compound & space group & case & theory & remark & result \\
\hline
the gas-phase silylation NbCl5 + SiH4 → Nb(SiH3)Cl4 + HCl & - & - & transition-state theory with Eckart tunneling on ωB97M-V//ωB97X-D3(BJ) & not checked against measurements & log10 k_HPL at 100 °C (k in cm³/molecule/s) -30.7; log10 k_HPL at 200 °C (k in cm³/molecule/s) -26.9; log10 k_HPL at 300 °C (k in cm³/molecule/s) -24.4; log10 k_HPL at 400 °C (k in cm³/molecule/s) -22.5 \\
electron-induced loss of a singly charged chlorine cation from gas-phase ReCl5 leaving neutral ReCl4 and 2 free electrons & - & - & ωB97M-V//ωB97X-D3(BJ) & not checked against measurements & 0 K thermochemical threshold energy 15.53 eV \\
non-crystalline In–Ga–Zn oxide with [In]:[Ga]:[Zn] = 1:1:2 & - & O atom (neighbours Ga at 1.83 Å (which has 3 O), Zn at 1.94 Å (4 O), Zn at 1.97 Å (4 O); 2.73 Å from the defect) at an O vacancy (charge +1; the missing O was bonded to 1 In, 1 Ga and 2 Zn; nearest metals Zn at 1.8 Å, Ga at 1.9 Å, In at 2.2 Å, Zn at 2.4 Å and In at 3.4 Å) & DFT-r2SCAN & a learned potential made the glass; it may ionize in a larger cell; this form is never the stable one in HSE06 & s-channel spin population in the atom's projector augmented-wave sphere 0.006 electrons; p-orbital spin population in the atom's PAW sphere 0.057 electrons \\
SiHF2(a) → SiHF(a) + F(a) on the Rh(211) facet & - & - & harmonic transition-state theory on rev-vdW-DF2 & this method missed its lab check on barriers; only an estimate, as no saddle converged; further bonds break past the saddle & base-10 logarithm of the forward reaction rate constant in s⁻¹ at 200 °C 5.3; base-10 logarithm of the forward reaction rate constant in s⁻¹ at 300 °C 6.6; base-10 logarithm of the forward reaction rate constant in s⁻¹ at 400 °C 7.5; log10 of the reverse rate constant in s⁻¹ at 300 °C, per site at unit coverages 6.1 \\
InGaZnO4 quenched into the amorphous state at 270 K ps⁻¹ & - & In atom (with a share of the trapped electrons; neighbours O at 2.26, 2.41, 2.52 and 2.54 Å; nearest metal In at 3.18 Å; 2.66 Å from the defect) at interstitial H (charge -1; as a hydroxyl; nearest metals Zn at 2.6 Å, In at 2.7 Å, In at 2.7 Å, In at 2.7 Å and In at 2.9 Å) & r²SCAN ΔSCF & not checked against measurements; a learned potential made the glass; it may ionize in a larger cell; metals trap two of the electrons, and in HSE06 such forms are almost never as stable as charge +1; without the cell's charged background, about 0.2 eV higher per unit of positive charge & EB(In 3d) − ⟨EB(In 3d, defect-free film)⟩ -0.85 eV \\
h-BN-like Al0.67Sc0.33N with 8.33% B substitution on the cation sublattice, layers constrained to be planar & - & film constrained in plane to the (0001) net of the wurtzite phase, equibiaxial strain +3%, alloy modeled by one Al28Sc16B4N48 SQS & DFT-PBEsol & not checked against measurements & energy relative to the wurtzite film 92.7 meV per formula unit \\
silicon-doped HfO2, antipolar orthorhombic phase (Pbca), dopant concentration 6.25% of cation sites & - & zero pressure, one Hf30Si2O64 SQS & r²SCAN+rVV10 & not checked against measurements & shortest cell edge in the pseudocubic setting 4.974 angstrom; bpc (apc ≤ bpc ≤ cpc) 5.043 angstrom; largest pseudocubic lattice parameter 5.180 angstrom \\
freestanding HfO2 membrane with (100) faces and 7 cation layers, derived from the antipolar orthorhombic Pbca polymorph & - & orientation given in the axes of a 10.0 × 5.2 × 5.0 Å cell, both faces clean & r²SCAN+rVV10 & not checked against measurements & mean d(M–O_2c) on the higher-E_vac face 1.98 angstrom; average Bader charge of O bonded to 2 cations at the surface with the higher vacuum level -1.23 e; mean d(M–O_4c) on the higher-E_vac face 2.21 angstrom; average Bader charge of O bonded to 4 cations at the surface with the higher vacuum level -1.36 e \\
zinc blende indium phosphide & - & gallium incorporated on the phosphorus sublattice (Ga_P), net spin moment: 0 μB for charge +4, 1 μB for charge +3, metastable defect configuration for charge +3 & HISS + one-dimensional multiphonon theory with HSE06 coupling & it has rearranged away from the named sites; one charge is never the lowest (negative U); such values missed their lab check badly, and real capture can be far faster & direct non-radiative multiphonon capture cross-section for holes at 300 K, defect initially in charge state +3 1.9e-18 cm² \\
the gas-phase ion-pair formation e⁻ + Et2S → CH3CH2SCH2CH2⁺ (rearranged) + H⁻ + e⁻ & - & parent molecule: diethyl sulfide & CCSD(T)//ωB97X-D3(BJ) & not checked against measurements & 0 K thermochemical threshold energy 9.67 eV \\
hydroxylated (-111) surface of monoclinic ZrO2, with 4.5 bridging OH groups per nm² & - & reaction [C4H9S]* + Ru(tmm)(CO)3 → [C4H9S]Ru(tmm)(CO)2* + CO (Ru(tmm)(CO)3 = tricarbonyl(trimethylenemethane)ruthenium) at a full inhibitor layer of butanethiol (bound by BuSH + OH* → C4H9S* + H2O; 3.0 per nm²), slab cell with a surface area of 1.33 nm² & r²SCAN+rVV10 & an unconfirmed saddle & Ru–S distance of the forming or breaking bond in the activated complex 3.05 angstrom; Ru–C distance of the forming or breaking bond in the activated complex 2.49 angstrom \\
Cu(111): SiH2OC(CF3)(CHC(CF3)(O))* -> SiHOC(CF3)(CHC(CF3)(O))* + H* & - & - & r²SCAN+rVV10//rev-vdW-DF2 & not checked against measurements & energy of reaction with all species adsorbed separately -0.18 eV \\
MgCp2 adsorbed on bare W(110) & - & non-dissociative adsorption, θ = 0.88 nm⁻² & r²SCAN+rVV10 & partly dissociated, with a bond stretched by over 18% & deformation energy of the surface 0.78 eV; E(adsorbate in adsorbed geometry) − E(relaxed free adsorbate) 6.38 eV; adsorbate-surface interaction energy E_int at the adsorbed geometry -10.16 eV; nonlocal correlation contribution to the adsorption energy (dispersion) -1.10 eV \\
an adlayer of dmpd on Ru(10-11) & - & 0.93 nm² cell, dmpd: 2,4-dimethylpentadienyl & RPBE//rev-vdW-DF2 & not checked against measurements; a forced packing, past saturation & E_form per adsorbate (mean, 3.2 nm⁻², reference states CH4(g), H2(g)) 8.36 eV \\
La7 Pd3 & P6_3mc, hexagonal & at the r2SCAN equilibrium geometry & r²SCAN + Boltzmann transport with a constant mean free path & this method missed its lab check; the bands' parts of the mean Hall coefficient nearly cancel, so unequal scattering could change even its sign & nH(295 K) from the magnitude of the mean Hall coefficient 1.86 ×10²² cm⁻³; Hall mobility μH at 295 K per nanometer of mean free path 1.09 cm²/(V s) \\
the gas-phase reaction ScCp2(NHtBu) → ScCp2 + NHtBu & - & - & CCSD(T)//PBE0-D3(BJ) & not checked against measurements & bond strength as the dissociation enthalpy at T = 298 K 369.2 kJ/mol \\
CoSi2 & Fm-3m & interstitial Ar & DFT-PBEsol & not checked against measurements; a host atom left its site as it relaxed; may depend on the cell's size & formation energy relative to the most stable Ar site in the extreme Co-rich limit, where a native defect has zero formation energy 2.92 eV; formation energy relative to the most stable Ar site in the extreme Si-rich limit, where a native defect has zero formation energy 3.77 eV; formation energy above that of the most favorable Ar site, for chemical potentials at the middle of their allowed range 3.34 eV \\
gas-phase dissociative ionization e⁻ + Nb(NtBu)(OH) → Nb(OH) + NtBu⁺ (rearranged) + 2 e⁻ & - & - & B2GP-PLYP-D3(BJ)//ωB97X-D3(BJ) & not checked against measurements; a ground state's spin is unsure & 0 K thermochemical threshold energy 11.71 eV \\
bimolecular gas-phase exchange Rh(CH2CHCH2)3 + AlH3 → RhH(CH2CHCH2)2 + AlH2(CH2CHCH2) & - & - & ωB97X-D3(BJ) & - & new Rh–H bond length in the first product 1.52 angstrom; BO_Mayer(Rh–H) of the new bond in product 1 0.86; q_Hirshfeld(Rh) in product 1 0.29 e; r_Al–C (new bond in product 2) 2.01 angstrom; Al-C Mayer BO (bond formed, product 2) 1.56; charge on the aluminum centre in the second product by Hirshfeld partitioning 0.39 e \\
gaseous BCl2(dmp) & - & name: dichloro(3-dimethylaminopropyl)borane & PBE0-D3(BJ)//ωB97X-D3(BJ) & not checked against measurements & vertical ionization potential 9.35 eV; adiabatic ionization energy 8.61 eV \\
amorphous In-Ga-Zn oxide (In:Ga:Zn = 10:1:1) & - & O atom (bonded to 4 In at 2.15 to 2.29 Å), defect-free, quenched sample 1 & DFT-r2SCAN & such values missed their lab check; a learned potential made the glass & ¹⁷O quadrupolar coupling constant C_Q 1.17 MHz; electric field gradient asymmetry parameter 0.36 \\
alpha-alumina & - & scandium incorporated on the aluminum sublattice (Sc_Al), defect charge q = 0, n_def = 1 × 10^20 cm^-3, orientation-averaged & PBEsol (partly with r²SCAN force constants) + T-matrix and Boltzmann transport & the same calculation in r2SCAN missed its lab check & κ_lat at 300 K with the defects modeled as pure mass disorder 35.1 W m⁻¹ K⁻¹; lattice thermal conductivity at 300 K with defect scattering from force-constant changes only 33.5 W m⁻¹ K⁻¹ \\
tantalum pentabromide & Pnma, orthorhombic & - & RPBE//rev-vdW-DF2 & not checked against measurements & harmonic ΔG of formation from Ta(s) + Br2(g) at 200 °C and 1 bar Br2 -0.590 eV/atom; harmonic ΔG of formation from Ta(s) + Br2(g) at 300 °C and 1 bar Br2 -0.527 eV/atom; harmonic ΔG of formation from Ta(s) + Br2(g) at 400 °C and 1 bar Br2 -0.466 eV/atom \\
SiH3(NMe2) adsorbed on a free monolayer of WSe2 & - & non-dissociative adsorption, θ = 0.66 nm⁻² & r²SCAN+rVV10 & - & net Bader charge of the adsorbate 0.00 e; vacuum energy level shift on adsorption -0.13 eV \\